ScNiAl4 [Cmcm]; DFT (r2SCAN); shear modulus of elasticity: 64.7 GPa; Young's modulus E: 161 GPa; negative ratio of transverse to axial strain: 0.25; mass per unit volume: 3.66 g/cm^3; B: 106 GPa; universal anisotropy index (5G_V/G_R + K_V/K_R − 6): 0.54
ordered TiI0.5Cl1.5 [Pmn21]; r2SCAN+U+rVV10; m_h* (∥ a): 5.8 mₑ; effective mass of holes in the b direction: 7.8 mₑ